Calculated properties

* SmBCO (Ba2SmCu3O7), biaxially strained by -1% in the (001) plane: PBEsol longest distance from Sm to its first shell of neighbours 2.407 Å, strain normal to the (001) plane 0.861 %